First-principles data

gaseous Ge(iPr)Cl3⁻, doublet, anion of: trichloro(isopropyl)germane | ωB97X-D3(BJ) | largest Cl–Ge–Cl bond angle 150 °